DFT results

According to r2SCAN, Ti2NbC2 (titanium niobium carbide) (C2/c, #15) has a phonon-limited resistivity at 300 K of 26.8 μΩ cm.